compound	case	theory	remark	energy (enthalpy) relative to AcBbA BcCaB stacking [meV per unit cell]	distance from the top atomic plane of the lower layer to the bottom atomic plane of the upper layer [angstrom]
a bilayer of α-In2Se3-type In2S3 (fourfold side down) on α-In2Se3-type In2S3 (fourfold side up) midway between AcBbA BcCaB and AcBbA CaAbC stacking	under a vertical pressure of 4 GPa, sites lettered from the bottom, anions in capitals	DFT-LDA	not checked against measurements; a layer's own planes slip at some shifts, so it may keep its form only by symmetry	64.58	2.564